r2SCAN+rVV10 gives triclinic ZnP5S3 in P-1, No. 2 a calculated band gap of 0.96 eV.